DD-RSH-CAM run on In₃AlAs₄ [#215], Re replacing Al, chemically ordered alloy (remark: spin-orbit coupling matters here, and is left out; less sure for a partly filled d or f shell; a charge may not be stable) finished: ε(2+/+) − Ev = 0.26 eV, Ec − ε(2+/+) = 0.89 eV
rev-vdW-DF2 run on CH₂CNH adsorbed on η2-CuAl(001) terminated by Al and Cu (axes b < c < a) finished: ZPE change on adsorption = 0.1 eV, q_ads (Bader) = -1.59 e, adsorbate-induced work function change, one adsorbate per 1.23 nm² = -0.08 eV, highest harmonic vibrational frequency of the adsorbate = 3255 cm⁻¹
binary-encounter-Bethe (BEB) theory on G0W0 levels//ωB97X-D3(BJ) run on gaseous InMe2(GeH3), name: (germyl)dimethylindium (remark: not checked against measurements) finished: total electron impact ionisation cross-section at 10 eV = 0.316 Å², total electron impact ionisation cross-section at 12 eV = 1.11 Å², total electron impact ionisation cross-section at 15 eV = 3.35 Å², total electron impact ionisation cross-section at 20 eV = 7.25 Å², total electron impact ionisation cross-section at 30 eV = 12.3 Å², total electron impact ionisation cross-section at 50 eV = 15.9 Å²
HSE06 ΔSCF on r2SCAN+rVV10 geometries run on pristine β-Si₃N₄(0001), Co atom (bonded to 4 C and Co, and to N and Si of the surface) of intact adsorbed dicobalt hexacarbonyl tert-butylacetylene, adsorbed at an areal density of 0.67/nm² (remark: not checked against measurements; the surface is metastable, as it has a lower form; partly dissociated, with a bond stretched by over 18%; at best metastable, as a reacted form is lower; a bond of the surface opens; less sure for a transition metal in a compound) finished: core-level Co 2p3/2 binding-energy shift (relative to Co bonded to 5 C and Co in gaseous CCTBA) = -1.07 eV
harmonic transition-state theory on optB88-vdW//rev-vdW-DF2 run on reaction Sc(cyclo[CCHCHCHCH])(Me-amd)(Cp)* → Sc(Me-amd)(Cp)* + cyclo[CCHCHCHCH]* on Sc/Si-terminated ScSi(010) (axes c < a < b), Me-amd: N,N'-dimethylacetamidinate (remark: the same calculation in rev-vdW-DF2 missed its lab check on barriers; an adsorbate's ring lies on the surface, and has nearly left its metal; the saddle is mainly another motion than the bond's breaking) finished: log10 of the forward rate constant in s⁻¹ at 200 °C = 10.8, log10 of the forward rate constant in s⁻¹ at 300 °C = 11.2, log10 of the forward rate constant in s⁻¹ at 400 °C = 11.5
r2SCAN+rVV10//rev-vdW-DF2 run on SiH₂I₂(ads) → SiHI₂(ads) + H(ads) over Cp-precovered (1.9 per nm²) Co/Si-terminated CoSi(100), 1.56 nm² surface supercell (remark: the same calculation in rev-vdW-DF2 missed its lab check on clean surfaces' barriers; the slab's lower magnetic state isn't used; the clean surface's cell may differ in width; the clean surface's value is doubtful) finished: ETS(covered) − ETS(clean), both relative to the gas phase = -0.28 eV
PBEsol on r2SCAN+rVV10 geometries run on BaTiO₃ in the perovskite structure with 6 Sr and 6 Zr substituting for Ba and Ti, respectively, per 8 f.u., stress-free SQS, single configuration, sp. gr. Cc, pseudocubic c ≥ b ≥ a (remark: not checked against measurements) finished: average barium Born charge along a = 2.68 e, ⟨Z*bb⟩ of Ba = 2.68 e, average Born effective charge of Ba along the c axis = 2.72 e, average strontium Born charge along a = 2.56 e, ⟨Z*bb⟩ of Sr = 2.56 e, average Born effective charge of Sr along the c axis = 2.53 e
rev-vdW-DF2 run on elementary step cyclo[CH₂CH₂CH₂CH₂CHCH]* → cyclo[CH₂CH₂CH₂CHCHCH]* + H* on C54-type TiSi₂(131) with mixed Si/Ti termination (lattice setting a < b < c) (remark: not checked against measurements) finished: surface reaction energy ΔE, each adsorbate in its own cell = 0.09 eV